Simulation summary

XeF2 on Si(100)(2×1) with a single OH and a single H on each dimer, the OH groups aligned on one side of the row, coverage 0.85 per nm², reacted: split into Xe (unbound) and 2 × F (on Si), 2 Xe-F bonds opened
functional: ωB97M-V//r2SCAN+rVV10
remark: not checked against measurements; other products may be lower
reactive adsorption energy from the gas (negative if exothermic): -7.65 eV

hexafluorobutadiene adsorbed on bare monoclinic ZrO2(-111), coverage 0.75 per nm², reacted: split into C4F4 (on O and Zr) and 2 × F (on Zr), 2 C-F bonds opened
functional: rev-vdW-DF2//r2SCAN+rVV10
remark: not checked against measurements; other products may be lower
reactive adsorption energy from the gas (negative if exothermic): -3.47 eV

AlMe3 adsorbed on bare amorphous Al2O3, coverage 0.90 per nm², reacted: split into AlC2H6 (on Al and O) and CH3 (on Al), 1 Al-C bond opened
functional: RPBE-D3//r2SCAN+rVV10
remark: not checked against measurements; one small patch, and a learned potential made the glass; counts from the monomer, though the vapour can be largely dimers; other products may be lower
reactive adsorption energy from the gas (negative if exothermic): -2.70 eV

MeSH adsorbed on bare β-Mo2N(001), coverage 0.69 per nm², reacted: split into CH3S (on Mo) and H (on Mo), 1 S-H bond opened
functional: rev-vdW-DF2
remark: the same calculation in r2SCAN+rVV10 missed its lab check; the surface is metastable, as it has a lower form; other products may be lower
reactive adsorption energy from the gas (negative if exothermic): -2.73 eV

HF adsorbed on the amorphous HfO2 surface carrying 6.7 OH per square nanometre, coverage 0.84 per nm², reacted: split into F (on Hf) and H (on O), 1 F-H bond opened
functional: HSE06-D3//r2SCAN+rVV10
remark: not checked against measurements; one small patch, and a learned potential made the glass; other products may be lower
reactive adsorption energy from the gas (negative if exothermic): -1.40 eV

SF4 on clean Mo(110), coverage 0.89 per nm², reacted: split into S (on Mo) and 4 × F (on Mo), 4 S-F bonds opened
functional: rev-vdW-DF2
remark: the same calculation in r2SCAN+rVV10 missed its lab check; other products may be lower
reactive adsorption energy from the gas (negative if exothermic): -11.19 eV

HF adsorbed on bare TiC(100), coverage 0.82 per nm², reacted: split into F (on Ti) and H (on C), 1 F-H bond opened
functional: rev-vdW-DF2
remark: the same calculation in r2SCAN+rVV10 missed its lab check; other products may be lower
reactive adsorption energy from the gas (negative if exothermic): -1.44 eV

SiH2I2 on p(2×2)-O/Ir(111), 0.25 ML O in fcc hollows, coverage 0.98 per nm², reacted: split into SiHI (on Ir and O), OH (with O from the surface, unbound) and I (on Ir), 1 Si-H and 1 I-Si bonds opened
functional: vdW-DF2
remark: not checked against measurements; other products may be lower
reactive adsorption energy from the gas (negative if exothermic): -2.99 eV

Sn(iPr)(NMe2)3 adsorbed on α-cristobalite SiO2(101) with 4.9 single silanols per nm², coverage 0.61 per nm², reacted: SnC9H27N3 (with H2 from the surface, on O)
functional: ωB97M-V//r2SCAN+rVV10
remark: the same calculation in r2SCAN+rVV10 missed its lab check; other products may be lower
reactive adsorption energy from the gas (negative if exothermic): -1.94 eV

MoO2Cl2 adsorbed on bare TiN(111), ending in Ti, coverage 1.08 per nm², reacted: split into MoO2Cl (on Ti) and Cl (on Ti), 1 Mo-Cl bond opened
functional: r2SCAN+rVV10
remark: this method missed its lab check; the slab's magnetism is unchecked; the slab's magnetism is probably much exaggerated; other products may be lower
reactive adsorption energy from the gas (negative if exothermic): -9.27 eV

GaEt3 adsorbed on bare C54-TiSi2(001), coverage 0.64 per nm², reacted: split into GaC4H10 (on Si and Ti) and C2H5 (on Si and Ti), 1 Ga-C bond opened
functional: rev-vdW-DF2
remark: not checked against measurements; the thin slab distorts; the surface is metastable, as it has a lower form; other products may be lower
reactive adsorption energy from the gas (negative if exothermic): -2.46 eV

SiH3(NiPr2) on hydroxylated wurtzite ZnO (10-10) with 3.0 on-top OH, 3.0 bridging OH and 3.0 co-adsorbed H2O molecules per nm², coverage 0.75 per nm², reacted: SiC6H18N (with H from the surface, on O), 1 Si-H bond opened and 1 N-H bond formed
functional: rev-vdW-DF2//r2SCAN+rVV10
remark: not checked against measurements; other products may be lower
reactive adsorption energy from the gas (negative if exothermic): -0.76 eV

acetic acid adsorbed on hydroxylated bixbyite Y2O3(111), with 3.1 bridging OH per nm², coverage 0.52 per nm², reacted: split into C2H3O2 (on Y) and H (on O), 1 O-H bond opened
functional: ωB97M-V//r2SCAN+rVV10
remark: not checked against measurements; other products may be lower
reactive adsorption energy from the gas (negative if exothermic): -2.82 eV

AlMe2(OiPr) adsorbed on Si0.5Ge0.5(100)-(2×1), with one H on each dimer atom, coverage 0.82 per nm², reacted: its O on 1 Si, its Al on 1 Ge, inserted into a surface bond, and in the surface 1 Ge-Si bond opened
functional: RPBE-D3//r2SCAN+rVV10
remark: not checked against measurements; one random arrangement of the alloy; counts from the monomer, though the vapour can be largely dimers; other products may be lower
reactive adsorption energy from the gas (negative if exothermic): -0.97 eV

AlCl3 adsorbed on GaN(10-10), with one F on each top Ga and one H on each top N, coverage 1.01 per nm², reacted: split into AlFCl2 (with F from the surface, on F) and Cl (on Ga), 1 Al-Cl bond opened
functional: RPBE-D3//r2SCAN+rVV10
remark: not checked against measurements; counts from the monomer, though the vapour can be largely dimers; other products may be lower
reactive adsorption energy from the gas (negative if exothermic): -1.97 eV

Pt(MeCp)Me3 adsorbed on bare Co(0001), coverage 1.19 per nm², reacted: split into PtC7H10 (on Co) and 2 × CH3 (on Co), 5 Pt-C bonds opened
functional: r2SCAN+rVV10
remark: this method missed its lab check; other products may be lower
reactive adsorption energy from the gas (negative if exothermic): -2.61 eV

ZrCp(NMe2)3 adsorbed on Ge(100)-(2×1), with one Cl on each dimer atom, coverage 0.78 per nm², reacted: split into ZrC9H17N2Cl (with Cl from the surface, unbound) and C2H6N (on Ge), 1 Zr-N bond opened
functional: RPBE-D3//r2SCAN+rVV10
remark: not checked against measurements; other products may be lower
reactive adsorption energy from the gas (negative if exothermic): -1.25 eV

adsorbed H2O2 on clean InP(110), coverage 0.68 per nm², reacted: split into O (on P) and OH2 (on In), 1 O-O and 1 O-H bonds opened and 1 O-H bond formed
functional: ωB97M-V//r2SCAN+rVV10
remark: the same calculation in r2SCAN+rVV10 missed its lab check; other products may be lower
reactive adsorption energy from the gas (negative if exothermic): -4.01 eV

HO2 on clean Cu(111), coverage 1.14 per nm², reacted: split into OH (on Cu) and O (on Cu), 1 O-O bond opened
functional: RPBE
remark: the same calculation in r2SCAN+rVV10 missed its lab check; other products may be lower
reactive adsorption energy from the gas (negative if exothermic): -3.52 eV

BuPO3H2 adsorbed on bare W(110), coverage 0.67 per nm², reacted: split into C4H10PO2 (on W) and OH (on W), 1 P-O bond opened
functional: r2SCAN+rVV10
remark: this method missed its lab check; other products may be lower
reactive adsorption energy from the gas (negative if exothermic): -3.77 eV

H2Se adsorbed on bare NiSi(010), in the setting Pnma, whose b is the shortest axis, coverage 0.89 per nm², reacted: split into Se (on Ni and Si) and 2 × H (on Si), 2 Se-H bonds opened
functional: vdW-DF2
remark: not checked against measurements; the thin slab distorts; the surface is metastable, as it has a lower form; other products may be lower
reactive adsorption energy from the gas (negative if exothermic): -2.17 eV

adsorbed HF on a bare β-Ga2O3 (010) surface, coverage 0.73 per nm², reacted: split into F (on Ga) and H (on O), 1 F-H bond opened
functional: r2SCAN+rVV10
remark: not checked against measurements; the surface is metastable, as it has a lower form
reactive adsorption energy from the gas (negative if exothermic): -2.62 eV

hexafluoroacetylacetone (enol) adsorbed on β-Si3N4(0001) with 6.0 NH2 and 6.0 NH per nm², coverage 0.67 per nm², reacted: split into C5HO2F6 (unbound) and H (on N), 1 O-H bond opened
functional: ωB97M-V//r2SCAN+rVV10
remark: not checked against measurements; other products may be lower
reactive adsorption energy from the gas (negative if exothermic): -1.23 eV

CH3F adsorbed on bare cubic TaN(100), distorted, coverage 0.65 per nm², reacted: split into CH3 (on Ta) and F (on Ta), 1 C-F bond opened
functional: RPBE
remark: the same calculation in r2SCAN+rVV10 missed its lab check; the thin slab distorts; the surface is metastable, as it has a lower form; other products may be lower
reactive adsorption energy from the gas (negative if exothermic): -2.85 eV